First-principles data

## ZrMn2 (Fd-3m), keeping the ZrV2 lattice
PW91 results
total magnetic moment per atom: 0.73 Bohr magnetons per atom

## BiVTe4 (P-6m2)
r2SCAN+rVV10 results
total magnetic moment per atom: 0.19 Bohr magnetons per atom

## FeClBr, freestanding sheet
GGA-PBEsol results
total magnetic moment per atom: 1.33 Bohr magnetons per atom

## TiVI6 (P-31m), uniaxial strain ε = +0.5% along [0001]
GGA-PBE results
total magnetic moment per atom: 0.32 Bohr magnetons per atom

## CaTi4O8 (R-3m)
optB88-vdW results
total magnetic moment per atom: 0.07 Bohr magnetons per atom

## Cr2WMoN4 (Pmm2)
r²SCAN results
total magnetic moment per atom: 0.46 Bohr magnetons per atom

## Li2MnF5 (C2/c), uniaxially strained by +2% along [010], zero transverse strain
PBEsol+U results
remark: not the ground state
total magnetic moment per atom: 0.50 Bohr magnetons per atom

## Co2LaTaN4 (I-4m2), at a pressure of 6 GPa
TPSS results
total magnetic moment per atom: 0.48 Bohr magnetons per atom

## LiMnVF6 (P42nm), under biaxial strain of -1.5% in the (110) plane
GGA-PBEsol results
total magnetic moment per atom: 0.78 Bohr magnetons per atom

## RuFe (Cmmm), at 12 GPa
GGA-PBEsol results
total magnetic moment per atom: 1.56 Bohr magnetons per atom

## PVSe4 (P-6m2)
PW91 results
total magnetic moment per atom: 0.15 Bohr magnetons per atom

## L10 NiFe (P4/mmm), uniaxial strain ε = +0.5% along [100]
TPSS results
total magnetic moment per atom: 1.60 Bohr magnetons per atom
expt.: unstrained Fe0.5Ni0.5 (alloy, Fm-3m): saturation moment per atom = 1.56 μB (single crystal, 300 K, disordered, volume magnetization)

## VNbO4 (Cmmm), uniaxial strain ε = +1% along [010]
GGA-PBE results
total magnetic moment per atom: 0.31 Bohr magnetons per atom

## Ti3Fe5B2 (P4/mbm)
GGA-PBE results
total magnetic moment per atom: 0.10 Bohr magnetons per atom

## Co3Pd (R-3m)
LDA results
total magnetic moment per atom: 1.31 Bohr magnetons per atom

## CaMn4O8 (R-3m)
WC results
total magnetic moment per atom: 0.77 Bohr magnetons per atom